compound & space group & case & theory & remark & result \\
\hline
bare Co(0001) & - & Cl atom (in Cl3OW; bonded to W, and to 2 Co of the surface) of reacted WOCl4 (split into Cl3OW (on Co) and Cl (on Co)), coverage 1.19 per nm² & r2SCAN ΔSCF on r2SCAN+rVV10 geometries & not checked against measurements; other products may be lower & core-level Cl 2p3/2 binding-energy shift (relative to Cl bonded to W in gaseous WOCl4, after adding the adsorbate-free surface's work function) -2.18 eV; initial-state part of the Cl 2p3/2 shift (relative to Cl bonded to W in gaseous WOCl4, after adding the adsorbate-free surface's work function) 0.38 eV; final-state (screening) part of the Cl 2p3/2 shift (relative to Cl bonded to W in gaseous WOCl4, after adding the adsorbate-free surface's work function) -2.56 eV \\
diffusion of the interstitial H along the coincidence interface of tetragonal MoSi2(110) with two sheets of graphene & - & matched at 4:13 surface cells, rotated by 13.9°, graphene strained by 2.1% and 1.8% & r2SCAN+rVV10 & the same calculation in r2SCAN missed its lab check; an idealized interface & segregation energy from the same defect in bulk MoSi2 (negative if bound) -1.23 eV \\
cubic scandium(III) oxide & #206 & O-site As & HSE & - & distance from the As atom to its nearest neighbour, O (charge +7) 1.80 Å; displacement of the As atom from the lattice site (charge +7) 1.86 Å \\
α-Al2O3 & R-3c & C on Al's site next to Mg on Al's site, charge +2, spin 1, about C1 symmetry, nucleus: O with 3 Al at 1.79 to 1.87 Å, 2.55 Å from the atom with the most spin & DD-PBE0 on HSE06 geometries & - & isotropic ¹⁷O hyperfine coupling a -7.06 MHz; axial ¹⁷O hyperfine coupling b (A∥ = a + 2b) -3.63 MHz; quadrupole coupling eQVzz/h of ¹⁷O 3.73 MHz; net spin on the atom (in its Voronoi cell) 0.045 electrons \\
one N₂ molecule on free-standing monolayer 1H-MoS₂ with two S vacancies, one in each face at the closest possible separation & - & in the physisorbed state & HSE06-D3(BJ) on r2SCAN+rVV10 geometries & the molecule can also react with the sheet & calculated gap between the filled and empty levels at Γ (in a periodic sheet of 79 atoms) 1.69 eV \\
Ni3Al & Pm-3m & interstitial P, under 1 bar each of PH3 and H2, if no compound forms & r²SCAN & not checked against measurements; run without spin, though r2SCAN would give the crystal moments & log10 of the solubility in P atoms per host atom (100 °C) -5.4; log10 of the solubility in P atoms per host atom (400 °C) -3.1; log10 of the solubility in P atoms per host atom (800 °C) -2.0 \\
low-cristobalite SiO₂ (101) facet terminated by single silanols at 4.9/nm² & - & Si atom (in C8H24GeO2SbSi2; bonded to 3 C and Sb; one of 2 alike) of the adsorbed product of the step O-Ge(OMe)3* + Sb(SiMe3)3 → O-Ge(OMe)2(Sb(SiMe3)2)* + SiMe3(OMe) (earlier: Ge(OMe)4 binds at O-H and loses OMe as MeOH), θ = 0.61 nm⁻² & PBEsol ΔSCF on r2SCAN+rVV10 geometries & not checked against measurements; the product may have lower forms; less sure, as electrons probably drifted into a level that the hole pulls down & core-level Si 2p3/2 binding-energy shift (relative to Si bonded to 3 C and Sb in gaseous Sb(SiMe3)3) 0.51 eV \\
Ru substituting for Si at the (131) twin boundary in C54 TiSi2 & - & 1.37 solute atoms per nm², with a the shortest axis and c the longest & GGA-PBEsol & not checked against measurements & segregation energy from the same sort of site in bulk TiSi2 (negative if bound) (most stable site) -1.42 eV \\
OOH(ads) on N(CH₃)₂-precovered Mo(110) with a N(CH₃)₂ areal density of 4.5 × 10^14 cm⁻² & - & slab area 1.12 × 10⁻¹⁴ cm² per cell & optB88-vdW//rev-vdW-DF2 & the same calculation in rev-vdW-DF2 missed its lab check on clean surfaces & formation energy (against H2O(g) and H2(g)) 3.43 eV \\
gaseous Mo(cod)(CO)4 & - & name: tetracarbonyl(1,5-cyclooctadiene)molybdenum & G0W0@ωB97X-D3(BJ)//ωB97X-D3(BJ) & not checked against measurements & binding energy of occupied level 25 (counted from the highest, with levels of like energy grouped) 21.9 eV; binding energy of occupied level 26 (counted from the highest, with levels of like energy grouped) 22.5 eV; binding energy of occupied level 27 (counted from the highest, with levels of like energy grouped) 24.8 eV; binding energy of occupied level 28 (counted from the highest, with levels of like energy grouped) 26.3 eV; binding energy of occupied level 29 (counted from the highest, with levels of like energy grouped) 33.9 eV \\
amorphous Ga₂O₃ & - & O atom (bonded to 3 Ga; 3.76 Å from the defect) (the higher in coupling of 2 such) at interstitial H (charge -1; as a hydroxyl; nearest metals Ga at 2.3 Å, Ga at 2.3 Å, Ga at 2.4 Å, Ga at 2.5 Å and Ga at 2.9 Å) & r²SCAN & such values missed their lab check; a learned potential made the glass; metals trap two of the electrons; includes a lasting rearrangement of the glass & quadrupole coupling C_Q of ¹⁷O 5.95 MHz; field-gradient asymmetry η 0.72 \\
F diffusion along the Σ7 (321)[-111] symmetric tilt grain boundary in bcc W & - & - & r²SCAN & this method missed its lab check & activation energy including any defect formation (along [-111]) 0.41 eV; activation energy including any defect formation (along [1-45]) 3.25 eV; activation energy in the easiest direction minus the bulk's -0.54 eV; activation energy in the easiest direction minus the bulk's, plus the segregation energy -3.81 eV \\
AlN (aluminium nitride) & - & defect pair of Al-site Ti and an interstitial H atom, charge +1, spin 1/2, about Cs symmetry, nucleus: Al with 4 N at 1.87 to 1.89 Å, 3.16 Å from the atom with the most spin, mean of 2 alike & HSE & this charge is never the stable one & quadrupole coupling eQVzz/h of ²⁷Al -2.25 MHz; field-gradient asymmetry η 0.20; net spin on the atom (in its Voronoi cell) 0.004 electrons; net s spin on the atom (in its PAW sphere) 0.001 electrons; net p spin on the atom (in its PAW sphere) 0.002 electrons \\
amorphous InGaZnO₄ & - & Ga atom (bonded to 4 O; 3.61 Å from the defect) at interstitial H (charge -1; as H on metal; nearest metals Ga at 1.7 Å, Zn at 1.7 Å, Zn at 2.7 Å, Ga at 3.3 Å and Ga at 3.3 Å) & r²SCAN & not checked against measurements; a learned potential made the glass; usually not the lowest form at this charge; includes a lasting rearrangement of the glass; without the cell's charged background, about 0.2 eV higher per unit of positive charge; with the core hole its sign may differ & initial-state Ga 1s binding-energy shift (relative to its element's mean in the defect-free film) 0.12 eV; initial-state Ga 1s binding-energy shift (relative to the same atom without the defect) -0.16 eV \\
thermal ALD of MoSi₂ with MoF₅ precursor followed by SiH₃CH₃ co-reactant on MoSi₂(101̄1) (hexagonal phase, Si termination) & - & doses: 10 Pa for 2 s then 100 Pa for 10 s, with 5 s purges & a mean-field microkinetic model on RPBE//rev-vdW-DF2 (worse than guessing on published processes) & this model missed its lab check; saturation is unsure, as dense layers rebuild the surface; no growth of MoSi2; that may be false, as this functional puts deposition too far uphill & net Mo growth per cycle (400 °C) 0.0075 atoms/nm²; net Si growth per cycle (400 °C) 0.00 atoms/nm² \\
2 F at a regular Si–Si bond near the interface of SiO₂ on Si₀.₇₅Ge₀.₂₅(001) held at the Si lattice constant by strain & - & d_int = 1.6 Å (in Si₀.₇₅Ge₀.₂₅, from interface #1) & r²SCAN & one site in one model; its depth differs with its charge; not checked against measurements & passivation reaction energy (negative if exothermic) exchanging atoms with F2 molecules (Fermi level at mid-gap of Si0.75Ge0.25) -8.03 eV; passivation reaction energy (negative if exothermic) from 2 HF, releasing H2 (Fermi level at mid-gap of Si0.75Ge0.25) -2.39 eV \\
RuAl & Pm-3m & Ti migration by the vacancy mechanism, starting from Ti on Ru's site and a vacancy of Ru, whose lowest pair has Ti moved to Al's site & PBEsol on r2SCAN geometries & the same calculation in r2SCAN missed its lab check; an upper bound & activation energy of diffusion at a fixed vacancy concentration 2.07 eV \\
tetragonal germanium oxide & - & defect pair of Ge-site Ga and O-site N, charge state +4, C1 symmetry & PBEsol at r2SCAN's lattice & - & mean distance from N to 2 O neighbours (for the defect's N) 1.272 Å \\
gas-phase dissociative ionization e⁻ + Cu(acac)(PMe3) → Cu(PMe3) + acac⁺ (rearranged) + 2 e⁻ & - & acac: acetylacetonato & PBE0-D3(BJ)//ωB97X-D3(BJ) & not checked against measurements & thermochemical threshold energy at 0 K 12.61 eV \\
amorphous La2Si2O7 & - & one He atom, at one cell's lowest site, centred 2.96 Å from the nearest atom of the undisturbed glass, closest contact He to La 2.96 Å & r2SCAN+rVV10 & not checked against measurements; a learned potential made the glass & solution energy (from the free gas, negative if bound) -0.05 eV; zero-point correction to the solution energy 0.02 eV \\
Ni atom inserted into amorphous InGaZnO₄ & - & in the +2 charge state, mean over the most stable site of each cell & r²SCAN & a learned potential made the glass & Bader charge of Ni 1.27 e; net spin moment 2 μB \\
monoclinic ZrO₂(1̄11) hydroxylated to 4.5 bridging OH nm⁻² & - & ordered monolayer of the silanetriol C18H40O3Si (O-H* + R-Si(OH)3 → O-Si(OH)2R* + H2O, R = octadecyl), packing density 2.25 molecules/nm², 1 per supercell & rev-vdW-DF2 & this kind of calculation missed its lab check; such changes were mostly too negative; the silanes aren't cross-linked; protons moved, so the layer isn't quite the equation's product; includes a rearrangement of the surface & change in work function on coating (the step in the vacuum level, with no band bending) -0.65 eV \\
In-Ga-Zn oxide (amorphous, 2:1:2 metal atomic ratio) & - & Zn atom (bonded to 4 O; 2.40 Å from the defect) at an O vacancy holding two H (charge +2; as one H on metal and a hydroxyl; the missing O was bonded to 3 In and 1 Zn; nearest metals Zn at 1.9 Å, In at 2.1 Å, In at 2.2 Å, Ga at 3.7 Å and In at 3.8 Å) & LAK on r2SCAN geometries & such values missed their lab check; a learned potential made the glass; the sign means little, as η is near 1 & quadrupole coupling C_Q of ⁶⁷Zn 4.9 MHz \\
bare, unpassivated (001) surface of the monoclinic polymorph of HfO₂ & - & surface O atom (bonded to 2 Hf, and to B of the adsorbate; level with the adsorbate-free surface's top heavy atom) beside intact adsorbed BF3, θ = 0.95 nm⁻² & r2SCAN on r2SCAN+rVV10 geometries & the surface is metastable, as it has a lower form; partly dissociated, with a bond stretched by over 18%; at best metastable, as a reacted form is lower; a bond of the surface opens & Bader charge of O (ground state) -1.47 e; Bader charge of O (with the core hole, counting its charge) -0.85 e \\
F⁻ attack on the Si-Si bond of Si(OH)₃-Si(OH)₃ in aqueous solution (silicon cluster model) & - & 3 additional explicit water molecules, 1 M etchant, associative mechanism & B3LYP-D4/C-PCM & this method missed its lab check & Gibbs energy rise at 25 °C (between the two points that set ωB97M-V's barrier) 85.1 kJ/mol \\
V on Si's site near the interface of nitrided SiO2 on the polar faces of 4H-SiC & - & d = 3.1 Å into 4H-SiC, interface 1, 4H-SiC (0001) (Si face)/nitrided SiO₂ & r²SCAN & one site in one model; shallow levels aren't counted & stable charge with the Fermi level at the VBM of 4H-SiC 1 e; stable charge with the Fermi level at the CBM of 4H-SiC -1 e \\
decomposition of Nb(CH₃)₃Cl₂* to Nb(CH₃)₃Cl* + Cl* over silicon-terminated NbSi₂(101̄2) with preadsorbed iodine (5.2 atoms/nm²) & - & slab area 1.53 × 10⁻¹⁴ cm² per cell & harmonic transition-state theory on RPBE//rev-vdW-DF2 & the surface itself rearranges; the layer rearranges into a higher form than its reference, and a lower one may exist; may be too fast, as any rise to the separated fragments isn't counted; the reactant is unbound in this method, so this means little & log10 of the forward rate constant in s⁻¹ (200 °C) -32.6; log10 of the forward rate constant in s⁻¹ (300 °C) -25.6; log10 of the forward rate constant in s⁻¹ (400 °C) -20.8 \\
HfAl₃ & #139 & isolated 0.7 nm thick (112) slab, Al3Ti-type (D0₂₂), 3 atomic layers, at 300 K, current direction [11̄0] & RPBE on rescaled r2SCAN geometries & not checked against measurements & ballistic conductance per width (Fermi level shifted by -0.2 eV) 4.57 G₀/nm; ballistic conductance per width (Fermi level shifted by -0.1 eV) 4.72 G₀/nm; ballistic conductance per width (Fermi level shifted by +0.1 eV) 4.16 G₀/nm; ballistic conductance per width (Fermi level shifted by +0.2 eV) 3.68 G₀/nm \\
SeMoS/SMoSe bilayer of Janus MoSSe in the AbA BcB configuration & - & under 4 GPa of vertical compressive stress, atomic planes lettered upward, capitals mark anions & HSE06 on r2SCAN+rVV10 geometries & not checked against measurements & splitting of the top two valence bands at K 121 meV; mean electrostatic potential at the upper layer's atoms minus the lower's -111.8 mV \\
Al on Zn's site with added H near the interface of amorphous Al2O3 on ZnO(11-20) & - & d_int = 2.3 Å (in ZnO, from interface #1) & HSE & one site in one model; not checked against measurements & passivation reaction energy (negative if exothermic) exchanging atoms with H2 molecules (Fermi level at mid-gap of ZnO) -0.82 eV \\
bare TiN (100) substrate & - & Al atom (in CH3AlCl; bonded to C and Cl, and to N and Ti of the surface) of the adsorbed product of the step AlMe2Cl → AlMeCl* + Me*, θ = 0.86 nm⁻² & r2SCAN ΔSCF on r2SCAN+rVV10 geometries & not checked against measurements; the program warned about the relaxation's electronic state; the product may have lower forms & core-level Al 2p3/2 binding-energy shift (relative to Al bonded to 2 C and Cl in gaseous AlMe2Cl, after adding the adsorbate-free surface's work function) -4.77 eV; initial-state part of the Al 2p3/2 shift (relative to Al bonded to 2 C and Cl in gaseous AlMe2Cl, after adding the adsorbate-free surface's work function) -1.39 eV; final-state (screening) part of the Al 2p3/2 shift (relative to Al bonded to 2 C and Cl in gaseous AlMe2Cl, after adding the adsorbate-free surface's work function) -3.38 eV \\
Au (gold) & #225 & substitutional Sc solute on the Au site at a coherent (111) twin boundary & r2SCAN (VASP) & - & relaxation volume (far from the fault) 2.0 Å³ \\